First-principles data

Compound  Space group  Case  Functional  Result
Sr₆SeTe₅  #12  (010) surface plane, 6.9 Å thick  DFT (PBEsol)  ionization energy 3.9 eV
pentaniobium trisilicide  #69  iridium-for-silicon substitution (Ir_Si) (10-fold site), 1-in-12 replacement  MACE-MPA-0 (machine-learned potential)  substitution energy 1.1 eV